Calculated properties

Compound; Case; Functional; Remark; Oxygen-17 quadrupolar coupling C_Q [MHz]
non-crystalline In-Zn oxide of metal composition In:Zn = 5:1; "O atom (bonded to 3 In; to 4 In without the defect; 2.77 Å from the defect) at an O vacancy (charge +2; the missing O was bonded to 4 In; nearest metals In at 2.4 Å, In at 2.4 Å, In at 2.6 Å, In at 2.7 Å and In at 3.6 Å)"; LAK on r2SCAN geometries; "such values missed their lab check; a learned potential made the glass"; -3.11
amorphous In-Ga-Zn oxide (In:Ga:Zn = 2:3:1); O atom (bonded to 2 In, 1 Ga and 1 Zn at 1.84 to 2.25 Å), defect-free, quenched sample 4; LAK on r2SCAN geometries; "such values missed their lab check; a learned potential made the glass"; 1.68
amorphous In-Zn oxide (In:Zn = 2:1); "O atom (bonded to 2 In and 2 Zn; 3.88 Å from the defect) at an O vacancy holding one H (charge +1; as H on metal; the missing O was bonded to 1 In and 2 Zn; nearest metals Zn at 1.9 Å, In at 1.9 Å, Zn at 2.4 Å, In at 3.4 Å and In at 3.5 Å)"; HSE06 on r2SCAN geometries; "such values missed their lab check; a learned potential made the glass"; -2.24
non-crystalline In-Ga oxide of metal composition In:Ga = 2:1; "O atom (bonded to 3 In and 1 Ga; 3.45 Å from the defect) at an O vacancy (charge +2; the missing O was bonded to 4 In; nearest metals In at 2.1 Å, In at 2.2 Å, In at 2.4 Å, In at 2.7 Å and In at 3.2 Å)"; HSE06 on r2SCAN geometries; "such values missed their lab check; a learned potential made the glass; the sign means little, as η is near 1"; -1.16